Computed values

With PBEsol on HSE06 geometries, we obtain for Mg at a substitutional site in diamond cubic silicon [Fd-3m] (charge -1, spin 1/2, about C3v symmetry, nucleus: Mg with 4 Si at 2.49 to 2.66 Å, part of the defect, 2.66 Å from the atom with the most spin) an e²qQ/h for ²⁵Mg of 11.3 MHz and a ∫(ρ↑ − ρ↓) dV over the atom's Voronoi cell of 0.086 electrons. Calculations on gaseous RuF3(NH2) (name: amidotrifluororuthenium) with binary-encounter-Bethe (BEB) theory on Hartree-Fock orbitals with an ωB97M-V threshold (remark: not checked against measurements; its ionization threshold is unsure; Hartree-Fock's electronic state may differ from DFT's; a ground state's spin is unsure) yield a maximum total ionisation cross section by electron impact of 9.11 Å² and a peak position of the electron-impact ionization cross section of 110 eV.